* cubic Ca8Cu in Fm-3m: DFT (PBEsol) Voigt–Reuss–Hill shear modulus 9.92 GPa, modulus of elasticity (Hill average) 25.54 GPa, C11 29.18 GPa, C12 15.34 GPa, C44 12.64 GPa, isotropic Poisson ratio (VRH) 0.287
* rhombohedral Ti2ScN in R-3m, same cell size and shape as Ti2GaN: N12 electronic density of states near the Fermi level (within about 0.2 eV) 0.920 states/eV per atom, average vF 2.493 10⁵ m/s
* monoclinic TaMo2Te6 in C2/m: MS-PBEl electronic density of states near the Fermi level (within about 0.2 eV) 0.304 states/eV per atom
* Ti2ZrSe5Te in P3m1: DFT-LDA electronic density of states near the Fermi level (within about 0.2 eV) 0.278 states/eV per atom
* rhombohedral Zr3NO in R-3, under +3.38% shear between [1-100] and [0001]: DFT (PBEsol) electronic density of states near the Fermi level (within about 0.2 eV) 0.487 states/eV per atom, E_strained − E_unstrained 5.570 meV/atom, shearing stress 3.717 GPa
* Hf2CrZn in P4/mmm: MACE-MPA-0 (machine-learned potential) compression modulus 105 GPa
* trigonal RuMo4Ni in P3m1: SOGGA electronic density of states near the Fermi level (within about 0.2 eV) 0.948 states/eV per atom
* Rh4CuZnGa2 in P4/mmm: vdW-DF-cx electronic density of states near the Fermi level (within about 0.2 eV) 0.608 states/eV per atom